Simulation summary

Al2In2GaAs2Sb3 (Pm, #6) was studied in GGA-PBE (remark: doubtful: it includes the strain energy of another functional's geometry), where its In4GaAs2Sb3–Al4GaAs2Sb3 mixing energy (Cm endmembers as reference) equals 8.603 meV per atom.